Calculated properties

[HSE] interstitial H near the interfaces of HfO2 over SiO2 on Si(110), 1.7 Å into the amorphous SiO2 from interface 4, the lower (110) face of Si against SiO2, bonded to 1 O at charge +1, bonded to 2 Hf at charge -1 (remark: one site in one model; one charge is only metastable; the H stays a proton, with its electrons on the stack's own atoms; a charge may be bound only by the small cell; this method missed its lab check): thermodynamic transition level ε(+1/0) relative to the Si valence band maximum = 1.51 eV, trap level depth Ec − Et for the +1/0 transition, relative to Ec of silicon = -0.38 eV, thermodynamic transition level ε(+1/0) relative to the valence band maximum of amorphous HfO2 = 4.10 eV, energy from the +1/0 transition level up to the amorphous HfO2 CBM = 1.46 eV, thermodynamic transition level ε(+1/0) relative to the valence band maximum of amorphous SiO2 = 4.99 eV, energy from the +1/0 transition level up to the amorphous SiO2 CBM = 2.48 eV
[HISS] near-interface hydrogen interstitial in SiO2/Si(001) model 3, d = 5.6 Å from interface 1 into a-SiO2, bonding: 1 O (q = +1), 1 Si (q = -1) (remark: one site in one model; its depth differs with its charge; the same calculation in HSE06 missed its lab check): thermodynamic transition level ε(+1/-1) relative to the Si valence band maximum = 1.23 eV
[HSE] missing Si atom close to the HfO2/Si(001) heterointerface, in Si, d = 1.7 Å from interface 1 (top Si(001) face/HfO2), site CN = 4 (Si) (remark: one site in one model; the carrier is trapped on other atoms nearby; not converged with the cell's size; this method missed its lab check): thermodynamic transition level ε(-1/-2) relative to the Si valence band maximum = 1.04 eV, trap level depth Ec − Et for the -1/-2 transition, relative to Ec of silicon = 0.09 eV, thermodynamic transition level ε(-1/-2) relative to the valence band maximum of amorphous HfO2 = 3.23 eV, energy from the -1/-2 transition level up to the amorphous HfO2 CBM = 2.32 eV